Within TM, a neutral Al-on-Zr antisite (15-fold site) in Zr3AlS in Cmcm (30-atom cell) is found to have an electronic density of states near the Fermi level (within about 0.4 eV) of 0.645 states/eV per atom.

Within DFT-PBEsol, Ir6CoNi in C2/m is found to have an electronic density of states near the Fermi level (within about 0.4 eV) of 1.174 states/eV per atom, a degree of spin polarisation around E$_F$ of -0.93 % and a max. atomic spin moment m$_s$ of 1.044 μB.

W substituting for V in HfVGa in I4/mmm (1 in 10) was studied in DFT-PBEsol, where its electronic density of states near the Fermi level (within about 0.4 eV) equals 0.827 states/eV per atom.

The point defect Hg$_{\mathrm{Al}}$ in C38-type MnAlGe (1 out of 8) was studied in hybrid DFT (HSE06), where its electronic density of states near the Fermi level (within about 0.4 eV) equals 0.268 states/eV per atom, its degree of spin polarisation around E$_F$ equals -8.66 %, its cell spin magnetic moment equals 29.44 μB and its max. atomic spin moment m$_s$ equals 3.960 μB.

Within DFT (r2SCAN), the point defect Vac$_{\mathrm{In}}^{0}$ in Ba$_2$Pd$_3$In in #166 (supercell of 24 atoms) is found to have an electronic density of states near the Fermi level (within about 0.4 eV) of 0.470 states/eV per atom.

Within DFT (r2SCAN), a neutral Ru vacancy (site 2 of 3) in CrRu5Si4 in P4/mmm (40-atom cell) (remark: not the ground state) is found to have an electronic density of states near the Fermi level (within about 0.4 eV) of 0.373 states/eV per atom, a degree of spin polarisation around E$_F$ of 47.77 %, a cell spin magnetic moment of 10.97 μB and a max. atomic spin moment m$_s$ of 2.888 μB.

Within optB86b-vdW, Zr$_4$Pt$_2$NiPd in #6 is found to have an electronic density of states near the Fermi level (within about 0.4 eV) of 0.819 states/eV per atom.

The point defect Ir$_{\mathrm{Si}}$ in Hf$_2$Si in #140 (1 out of 8) was studied in DFT (r2SCAN), where its electronic density of states near the Fermi level (within about 0.4 eV) equals 0.628 states/eV per atom.

Mn$_2$Pt$_6$Ni in #69 was studied in DFT-PBEsol (remark: not the ground state), where its electronic density of states near the Fermi level (within about 0.4 eV) equals 0.956 states/eV per atom, its degree of spin polarisation around E$_F$ equals 35.76 % and its max. atomic spin moment m$_s$ equals 3.355 μB.

Within DFT-PBEsol, the point defect Vac$_{\mathrm{S}}^{0}$ in Y$_8$GeAs$_4$S$_3$ in #166 (supercell of 32 atoms) is found to have an electronic density of states near the Fermi level (within about 0.4 eV) of 0.288 states/eV per atom.

Within DFT-PBEsol, Y$_2$MnGa$_3$ in #194 is found to have an electronic density of states near the Fermi level (within about 0.4 eV) of 0.745 states/eV per atom, a degree of spin polarisation around E$_F$ of -22.18 %, an arithmetic mean of the Voigt and Reuss shear moduli of 55.90 GPa, a Young's modulus E in the Hill approximation of 136.3 GPa, a single-crystal elastic constant C11 of 146.9 GPa and a single-crystal elastic constant C12 of 37.61 GPa.

Within DFT-PBEsol, the point defect S$_{\mathrm{Se}}$ in Ti$_3$Se in #1 (1 out of 8) (remark: doubtful: it relaxed to a cell whose proportions differ from the given one's by over 8%) is found to have an electronic density of states near the Fermi level (within about 0.4 eV) of 0.872 states/eV per atom.